compound & system & theory & mean length of its Al-Al bonds to the surface (before the kick) [Å] & Al-F bond length within the group (before the kick) [Å] & total Bader charge of the group (before the kick) [e] & Bader charge of the kicked Al (before the kick) [e] & mean Bader charge of the Al bonded to it (before the kick) [e] \\
\hline
initially clean Al(110) surface with F at a coverage of 2.2 × 10¹⁴ cm⁻² & recoil ejection of AlF from the surface, AlF group with 7 Al–Al bonds to the solid and its Al at 1.67 Å below the outermost atom, launched as a whole along the outward normal, 0.90 nm² surface cell, T = 0 K & DFT-r2SCAN & 2.84 & 1.67 & 0.01 & 0.89 & 0.03 \\